{"formula": "Ca2 Cu1 Pt1", "sg": "Amm2", "xc": "r2SCAN", "calculated electronic band gap [eV]": 0.00}
{"formula": "Ag3 Zn2", "sg": "I4/mmm", "xc": "r2SCAN", "remark": "metallic, and in good metals electrons carry most of the heat", "bulk-to-shear modulus ratio": 4.63, "longitudinal sound velocity [km/s]": 3.78, "shear wave velocity [km/s]": 1.55, "average acoustic velocity [km/s]": 1.75, "Debye temperature (ΘD) [K]": 208, "minimum lattice thermal conductivity [W m-1 K-1]": 0.61}